| formula | space group | functional | mixing energy relative to Sb8Te3 and Sb8Se3 in the R-3m structure [meV per atom] |
|---|---|---|---|
| ordered Sb8Te0.5Se2.5 | P2/m, No. 10 | rev-vdW-DF2 | 6.601 |